Computed values

GeSi2N4 [P21/m], neutral Si-on-Ge antisite, 28-atom cell, from the pure elements by PBE+D3(BJ) (remark: doubtful: it includes the strain energy of another functional's geometry) => formation energy E_f -2.4 eV
TeO2 [P43212], neutral O interstitial, 24-atom cell, Te-rich by SevenNet-l3i5 (machine-learned potential) => formation energy E_f 2.7 eV
beta-Si3N4, neutral hydrogen in an interstitial position (H_i), 42-atom cell, Si-rich growth conditions by DFT-PBE => formation energy E_f 3.9 eV
SnSiO4 [C2221], neutral Si vacancy, 24-atom cell, from the pure elements by DFT-PBE => formation energy E_f 14.2 eV
Hf2GeSiO8 [No. 82], neutral hafnium vacancy (VHf) (site 2 of 2), 24-site supercell, all Δμ = 0 relative to the elemental phases by DFT-PBEsol => formation energy E_f 17.1 eV
PtPdSe2S2 [P21/c], neutral S vacancy, 24-atom cell, from the pure elements by DFT (LDA) => formation energy E_f 2.8 eV
NbMo3S8 (niobium molybdenum sulfide) [No. 25], neutral sulfur vacancy (VS) (site 4 of 4), 24-site supercell, all Δμ = 0 relative to the elemental phases by DFT-PBE (remark: doubtful: it includes the strain energy of another functional's geometry) => formation energy E_f 3.0 eV
AuCu2Sn3 intermetallic [No. 2], neutral copper on the tin site (CuSn) (next to 2 Au and 4 Cu), 24-site supercell, all Δμ = 0 relative to the elemental phases by MACE-MPA-0 (machine-learned potential) => formation energy E_f 1.0 eV
Nb2VTiN4 (niobium vanadium titanium nitride) [No. 164], neutral niobium on the vanadium site (Nb_V), 32-site supercell, all Δμ = 0 relative to the elemental phases by revPBE (remark: doubtful: it includes the strain energy of another functional's geometry) => formation energy E_f 0.5 eV
Y2ScAlO6 (yttrium scandium aluminum oxide) [No. 148], neutral aluminum vacancy (VAl), 40-site supercell, all Δμ = 0 relative to the elemental phases by MACE-MPA-0 (machine-learned potential) => formation energy E_f 11.1 eV
Mo2Se3Te [No. 156], neutral tellurium vacancy (VTe), 24-site supercell, all Δμ = 0 relative to the elemental phases by PET-OMat-S+D3(BJ) (machine-learned potential) => formation energy E_f 2.6 eV
Ta6InPb intermetallic [No. 200], neutral indium on the lead site (InPb), 32-site supercell, all Δμ = 0 relative to the elemental phases by DFT-PBE => formation energy E_f -0.6 eV
Hf3Zr2Se10 (hafnium zirconium selenide) [No. 164], neutral zirconium vacancy (VZr), 45-site supercell, all Δμ = 0 relative to the elemental phases by MACE-MPA-0+D3(BJ) (machine-learned potential) => formation energy E_f 7.4 eV
WMoTe4 (tungsten molybdenum telluride) [No. 187], neutral tungsten vacancy (VW), 24-site supercell, all Δμ = 0 relative to the elemental phases by rev-vdW-DF2 (remark: doubtful) => formation energy E_f 2.3 eV
Si3C [No. 156], neutral silicon vacancy (VSi) (site 8 of 9), 36-atom cell, C-rich growth conditions by DFT-r2SCAN => formation energy E_f 0.2 eV
CdZn4O5 (cadmium zinc oxide) [No. 8], neutral oxygen vacancy (VO) (site 3 of 5), 30-site supercell, all Δμ = 0 relative to the elemental phases by DFT-PBEsol (remark: doubtful: it includes the strain energy of another functional's geometry) => formation energy E_f 3.3 eV
InGaAl2O6 (indium gallium aluminum oxide) [No. 146], neutral indium on the aluminum site (InAl) (site 1 of 2), 40-site supercell, all Δμ = 0 relative to the elemental phases by DFT-PBE => formation energy E_f 4.4 eV
HfZr2TiN4 (hafnium zirconium titanium nitride) [No. 25], neutral nitrogen vacancy (VN) (site 1 of 4), 32-site supercell, all Δμ = 0 relative to the elemental phases by DFT-PBEsol => formation energy E_f 3.4 eV
Ge2Si [Imma], neutral Ge-on-Si antisite, 30-atom cell, Ge-rich by DFT-PBEsol => formation energy E_f 0.0 eV
NbSe2, neutral Nb vacancy in a sheet, under +2.4% of biaxial strain in its plane, 36-atom cell, Nb-rich by PET-OMat-S (machine-learned potential) => formation energy E_f 4.3 eV
CdInGaO4 (cadmium indium gallium oxide) [No. 74], neutral indium vacancy (VIn), 28-site supercell, all Δμ = 0 relative to the elemental phases by DFT-PBE => formation energy E_f 8.0 eV
Hf2Zr2MoC5 [R-3m], neutral Hf vacancy, 30-atom cell, from the pure elements by DFT-PBEsol => formation energy E_f 8.0 eV
ZnAl2SiO6 [No. 164], neutral zinc vacancy (VZn), 40-site supercell, all Δμ = 0 relative to the elemental phases by PET-OMat-S (machine-learned potential) (remark: doubtful: it includes the strain energy of another functional's geometry) => formation energy E_f 5.2 eV
ZnGa2O4 spinel, neutral zinc on the gallium site (ZnGa), 28-site supercell, all Δμ = 0 relative to the elemental phases by SevenNet-0 (machine-learned potential) => formation energy E_f 2.7 eV